Simulation summary

According to PBEsol, Mg2BeS2Se (I4mm) (remark: doubtful) has a harmonic mean of the directional hole effective masses of 0.422 mₑ.
At the r2SCAN level, RbMgMnCl6 (C2) (remark: doubtful) shows a harmonic mean of the directional hole effective masses of 9.130 mₑ.